First-principles data

## Ge2BiInTe5 (Cm)
HSE results
formation energy: -0.1 eV/atom